Computed values

- (111) fcc platinum surface, film 6.9 angstroms in thickness: DFT-PBE D(E) averaged from about 0.2 eV below to about 0.2 eV above EF 2.250 states/eV per atom
- 1T-TaS2 (P-3m1), sheet, 4 layers: rev-vdW-DF2 D(E) averaged from about 0.2 eV below to about 0.2 eV above EF 0.490 states/eV per atom
- cadmium nickel selenide (CdNiSe₂) (R3m), (112̄0) slab, film 6.1 angstroms in thickness: DFT-PBEsol D(E) averaged from about 0.2 eV below to about 0.2 eV above EF 0.813 states/eV per atom, spin polarisation near the Fermi level -21.79 %, maximum spin magnetic moment on a single atom 0.742 μ_B
- barium iron sulfide (BaFe₂S₄) (I4/m), (100) slab, film 10.9 angstroms in thickness: RPBE (remark: doubtful) D(E) averaged from about 0.2 eV below to about 0.2 eV above EF 0.872 states/eV per atom
- ruthenium antimonide (Ru₃Sb) (Pm3̄m): DFT-r2SCAN D(E) averaged from about 0.2 eV below to about 0.2 eV above EF 1.567 states/eV per atom
- Li-Sn compound Li₂Sn₅ (P4/mbm), (100) slab, film 15.3 angstroms in thickness: RPBE D(E) averaged from about 0.2 eV below to about 0.2 eV above EF 0.414 states/eV per atom
- HfN (hafnium mononitride) (P6₃/mmc): DFT-r2SCAN D(E) averaged from about 0.2 eV below to about 0.2 eV above EF 0.243 states/eV per atom, avg. Fermi velocity vF 5.192 10⁵ m/s
- ytterbium silicide (YbSi) (Cmcm), (001) slab, film 5.8 angstroms in thickness: DFT-PBEsol (remark: doubtful: two programs disagree under PBEsol) D(E) averaged from about 0.2 eV below to about 0.2 eV above EF 1.006 states/eV per atom
- FePd (R-3m), (10-10) surface, 5.5 Å film: DFT-PBE D(E) averaged from about 0.2 eV below to about 0.2 eV above EF 0.933 states/eV per atom, spin polarisation near the Fermi level -63.00 %, maximum spin magnetic moment on a single atom 3.042 μ_B
- Gd-Li compound GdLi (Pm3̄m): PW91 (remark: doubtful) D(E) averaged from about 0.2 eV below to about 0.2 eV above EF 1.050 states/eV per atom, spin polarisation near the Fermi level -3.50 %
- V-Mo compound VMo₄ (Fmmm), (010) slab, film 6.7 angstroms in thickness: DFT-PBE D(E) averaged from about 0.2 eV below to about 0.2 eV above EF 1.174 states/eV per atom
- tantalum titanium oxide (TaTiO₄) (Cmmm), (010) slab, film 10.2 angstroms in thickness: DFT-PBE D(E) averaged from about 0.2 eV below to about 0.2 eV above EF 0.433 states/eV per atom, spin polarisation near the Fermi level 78.56 %, maximum spin magnetic moment on a single atom 0.595 μ_B
- (001) TiGeSi surface (C2/c), film 6.5 angstroms in thickness: DFT-PBE D(E) averaged from about 0.2 eV below to about 0.2 eV above EF 0.981 states/eV per atom
- Mg-Cu compound MgCu (P4mm), (110) slab, film 8.8 angstroms in thickness: DFT-PBEsol D(E) averaged from about 0.2 eV below to about 0.2 eV above EF 0.377 states/eV per atom
- Mg5In (P-62m), (10-10) surface, 19.2 Å film: DFT-r2SCAN D(E) averaged from about 0.2 eV below to about 0.2 eV above EF 0.422 states/eV per atom
- O1-CoO2 (P-3m1): DFT (LDA) D(E) averaged from about 0.2 eV below to about 0.2 eV above EF 0.899 states/eV per atom, avg. Fermi velocity vF 1.608 10⁵ m/s, spin polarisation near the Fermi level -40.62 %, maximum spin magnetic moment on a single atom 0.496 μ_B